r2SCAN+rVV10 gives glassy In11Ge44Te18Se27 (remark: a learned potential made the glass; this method failed its lab check; its conductivities tend to be low) a κAF at 300 K of 0.194 W m-1 K-1 and a thermal diffusivity D at T = 300 K of 0.136 mm²/s.
r2SCAN+rVV10 gives amorphous Si62Al27Ca11 oxynitride with 37% N (remark: a learned potential made the glass; this method failed its lab check; its conductivities tend to be low) a κAF at 300 K of 1.11 W m-1 K-1 and a thermal diffusivity D at T = 300 K of 0.533 mm²/s.